Q: What does optB88-vdW//r2SCAN+rVV10 give for the reaction RuCpEt(CO)2 → Ru(C5H5)Et(CO)* + CO (RuCpEt(CO)2 = dicarbonyl(cyclopentadienyl)(ethyl)ruthenium) on Cu<sub>2</sub>O(100) with 5.6 bridging OH/nm² (model of native copper oxide) (slab cell with a surface area of 1.43 nm²) (remark: not checked against measurements)?
A: The reaction energy from the separated reactants to the adsorbed products is 0.42 eV, the ΔE<sub>r</sub> for non-interacting reactants going to non-interacting products is 0.85 eV and the byproduct desorption energy, E<sub>des</sub> is 0.44 eV.

Q: What does rev-vdW-DF2//r2SCAN+rVV10 give for the reaction [CHO2]* + Ru(tmm)(CO)3 → [CHO2]Ru(tmm)(CO)2* + CO (Ru(tmm)(CO)3 = tricarbonyl(trimethylenemethane)ruthenium) at a full inhibitor layer of HCOOH (bound by HCOOH + OH* → CHO2* + H2O; 1.4 per nm²) on methylated amorphous SiO<sub>2</sub> with 2.8 × 10¹⁴ Si-CH<sub>3</sub>/cm² and 1.4 × 10¹⁴ OH/cm² (SiOCH model) (slab cell with a surface area of 1.45 nm²) (remark: not checked against measurements; one patch of a glass that a learned potential made; the slab may have a lower form)?
A: The reaction energy from the separated reactants to the adsorbed products is 1.10 eV and the ΔE<sub>r</sub> for non-interacting reactants going to non-interacting products is 1.20 eV.